{"compound": "Co3WSi4", "space_group": "R3", "method": "LAK", "remark": "doubtful: it includes the strain energy of another functional's geometry", "E_f [eV/atom]": -0.06}
{"compound": "mercury(II) telluride", "space_group": "F-43m", "system": "under biaxial strain of -1% in the (110) plane", "method": "B1WC", "strain-induced change in total energy [meV/atom]": 1.784, "average in-plane stress (tensile positive) [GPa]": -0.704}